## Ba2ScNbO6 (Pmm2, #25), (010) plane strained biaxially by +2.4%
DFT (PBE) results
remark: doubtful
directional harmonic mean hole mass ⟨1/m_h*⟩⁻¹: 1.696 m0